Calculated properties

| Compound | Space group | Case | Functional | Remark | Result | experiment |
|---|---|---|---|---|---|---|
| Fe6Co5Ni | Cmmm | - | r²SCAN | - | lattice constant a 4.018 Å; lattice constant b 12.05 Å; lattice constant c 5.667 Å; density 8.335 g/cm³; mean distance to the nearest neighbour 2.449 Å; shortest distance from Co to its first shell of neighbours 2.446 Å | - |
| Ba2RuTaO6 | P4/mmm | - | r²SCAN | - | net magnetic moment 0.11 μB/atom | - |
| Cd3Cu2MgO6 | P4mm | - | LDA+U | - | volume 12.7 Å³/atom | - |
| ScCuCr2S4 | P4/mmm | pressurized to 5 GPa | r²SCAN | - | volume 15.7 Å³/atom | - |
| W3O8 | Cmmm | biaxially strained by +1.5% in the (001) plane, cell otherwise fixed | AM05 | - | energy relative to the unstrained cell 11.71 meV/atom; mean in-plane stress, positive in tension 10.29 GPa | - |
| ScInN2 | P3m1 | - | PBEsol | - | volume 14.9 Å³/atom | - |
| alpha-PbF2 | - | +2.4% isotropic strain within the (001) plane | PBE0@PBE | - | theoretical band gap 6.31 eV | unstrained PbF2 (CaF2 type, Fm-3m): band gap = 5.0 eV (approximate) |
| AlB5N6 | P-62m | pressurized to 1.5 GPa | GFN1-xTB (tight binding) | - | mean electron effective mass 1.14 m_e | - |
| HgSiBi2 | P3m1 | pressurized to 6 GPa | revPBE | - | density of states within about 0.2 eV of the Fermi level 0.466 states/eV per atom; mean Fermi velocity 5.210 10⁵ m/s | - |
| Li2BiSbO6 | R3 | - | PBEsol | - | volume 11.9 Å³/atom | - |
| RbAsF6 | R-3 | - | HSE06@PBE | - | theoretical band gap 8.18 eV | - |
| BiSbSeTe2 | Cm | +2% isotropic strain within the (001) plane | PBE+D3(BJ) | - | longest distance from Se to its first shell of neighbours 2.912 Å; strain normal to the (001) plane -1.795 % | - |
| SrPbHf2O6 | Amm2 | - | PW91 | doubtful: it includes the strain energy of another functional's geometry | formation energy -3.07 eV/atom | - |
| Au2In3Al | Cmmm | - | r²SCAN | doubtful | density of states within about 0.4 eV of the Fermi level 0.276 states/eV per atom | - |
| Ta2O5 | Cmmm | +1% biaxial strain in the (100) plane | PBE | - | lattice constant a 3.845 Å; lattice constant b 13.28 Å; lattice constant c 3.930 Å; density 7.314 g/cm³; mean distance to the nearest neighbour 1.956 Å; shortest distance from O to its first shell of neighbours 1.921 Å | unstrained Ta2O5 (rhombic): density = 8.2 g/cm³ |
| BiTiO3 | R3m | - | MACE-MPA-0 (machine-learned potential) | - | formation energy -2.17 eV/atom | - |
| Li2AgSb | Fm-3m | - | PBEsol | - | formation energy -0.41 eV/atom | - |
| HfSiO4 | I41/amd | +2.4% uniaxial strain along [100] | PBE | - | lowest optical phonon at the zone centre (negative if imaginary) 146.8 cm⁻¹ | - |
| stannite Cu2HgGeS4 | I-42m | biaxially strained by +2.25% in the (001) plane, cell otherwise fixed | PBEsol | - | lowest optical phonon at the zone centre (negative if imaginary) 47.09 cm⁻¹ | - |
| CdSSe4 | Pmn21 | +1.6% uniaxial strain along [100] | r2SCAN+D3(BJ) | - | longest distance from Se to its first shell of neighbours 2.923 Å; mean transverse strain -0.486 % | - |
| SrPbDySbO6 | F-43m | - | SevenNet-0 (machine-learned potential) | without LO-TO splitting | highest zone-center phonon frequency 776 cm-1 | - |
| In2Sn | Fm-3m | - | PET-OMAD-S (machine-learned potential) | without LO-TO splitting | highest zone-center phonon frequency 106 cm-1 | - |
| Li2VO3 | Cc | ferromagnetic configuration | PBE | - | largest spin moment on one atom 0.814 μB | - |
| Sr2AlNbO6 | P4/mmm | - | PBEsol | - | shear modulus (Hill average) 114.0 GPa; Young's modulus (Hill average) 281.4 GPa; elastic constant C11 359.2 GPa; elastic constant C12 96.34 GPa; elastic constant C13 99.27 GPa | - |
| CdHgSSe | P3m1 | -2% isotropic strain within the (0001) plane | PET-OMAD-S (machine-learned potential) | - | energy relative to the unstrained cell 5.855 meV/atom; mean in-plane stress, positive in tension -1.766 GPa | - |
| Ag2SnBr6 | Fm-3m | - | r²SCAN | - | formation energy -0.48 eV/atom | - |
| Ru2PtAg | P3m1 | +3% biaxial strain in the (0001) plane | PET-MAD-S 1.6 (machine-learned potential) | - | energy relative to the unstrained cell 36.92 meV/atom; mean in-plane stress, positive in tension 12.15 GPa | - |
| SnSi7 | Amm2 | +1% isotropic strain within the (001) plane | LAK | - | volume 22.5 Å³/atom | - |
| Pd3Cu | Cmmm | - | PET-OMat-S (machine-learned potential) | - | volume 14.5 Å³/atom | - |
| Zn4Se3Te | - | two-dimensional (2D) nanosheet | PBEsol | - | mean distance to the nearest neighbour 2.523 Å; height between the outermost atoms 3.226 Å; lattice constant a 4.057 Å; lattice constant b 8.098 Å; mean distance from the Zn site to its 8 nearest neighbours 2.707 Å | - |
| WMoO6 | P21 | -1% biaxial strain in the (001) plane | PBEsol | - | mean electron effective mass 0.42 m_e | - |
| RuCoNi2Si8 | Cm | +1% uniaxial deformation along [100] | r²SCAN | - | density of states within about 0.4 eV of the Fermi level 0.256 states/eV per atom | - |